{"formula": "Bi2Pb2Te5", "sg": "P-3m1, no. 164", "xc": "vdW-DF3-opt2", "formation enthalpy [eV/atom]": -0.29, "experiment": "formation enthalpy -225 kJ/mol"}
{"formula": "Magnéli phase Ti7O13", "xc": "DFT (r2SCAN)", "formation enthalpy [eV/atom]": -3.29, "experiment": "formation enthalpy -6178 kJ/mol (298 K)"}
{"formula": "Rh3Ni2", "sg": "C2/m, no. 12", "xc": "DFT (r2SCAN)", "formation enthalpy [eV/atom]": 0.04}
{"formula": "Tl2Zr5C3", "sg": "R-3m, no. 166", "xc": "DFT (r2SCAN)", "formation enthalpy [eV/atom]": -0.82}
{"formula": "Li3Ir", "sg": "Fm-3m", "xc": "DFT (r2SCAN)", "formation enthalpy [eV/atom]": 0.07}
{"formula": "CuBe2GaS4", "sg": "I-4", "xc": "DFT (r2SCAN)", "formation enthalpy [eV/atom]": -0.95}
{"formula": "scheelite-type lutetium orthovanadate", "xc": "hybrid DFT (HSE06)", "formation enthalpy [eV/atom]": -3.05}
{"formula": "SnCa7Sr24O32", "sg": "R3m, no. 160", "xc": "PBE0", "formation enthalpy [eV/atom]": -2.75}
{"formula": "calcium pyrotantalate (Ca2Ta2O7)", "sg": "Imma, no. 74", "xc": "hybrid DFT (HSE06)", "formation enthalpy [eV/atom]": -3.13}
{"formula": "Lu2ZrO5", "sg": "C2/c", "xc": "DFT (r2SCAN)", "formation enthalpy [eV/atom]": -3.75}
{"formula": "Sc3As2S", "sg": "Immm, no. 71", "xc": "DFT-PBEsol", "formation enthalpy [eV/atom]": -1.64}
{"formula": "La17TiSn6O36", "sg": "P1", "xc": "DFT (r2SCAN)", "formation enthalpy [eV/atom]": -3.10}